[HSE] hexagonal Nb2Mo3N5 (niobium molybdenum nitride) (#187), point defect S_N (site 3 of 3), 1 in 20: substitution energy = 1.1 eV
[PBEsol+DMFT] Pd2AuIn (P4/mmm), neutral Au vacancy, 32-atom cell: largest lasting moment of a d shell in the paramagnet = 0.012 μB, largest instantaneous moment of a d shell = 0.665 μB
[HSE] Au4In2Sb (P21/m), neutral In vacancy (8-fold site), 28-atom cell, from the pure elements (remark: doubtful: it includes the strain energy of another functional's geometry): formation energy = 1.0 eV
[BEEF-vdW] monoclinic WSnS2Te2 (#8): density of states within about 0.4 eV of the Fermi level = 0.423 states/eV per atom